DFT results

Crystal	Space group	Method	Remark	Energy of mixing from Sc2Te3 and Al2Te3 in the R-3 structure [meV/atom]
ScAl3Te6	R3	CAM-B3LYP	doubtful: it includes the strain energy of another functional's geometry	34.25